DFT results

We ran a learned potential on amorphous Ga15As5Te69.6Se10.4 and found that its dens. is 5.391 g/cc, its atomic number density ρ0 is 29.188 atoms/nm³ and its mean coordination number is 2.629.

When melt-quenched amorphous Ge0.36Te0.19Se0.45 is calculated with r2SCAN with HSE06's shift (remark: a learned potential made the glass; this method failed a lab check: Tauc gap, between like materials), the computed optical gap E_opt from Tauc extrapolation is 0.975 eV.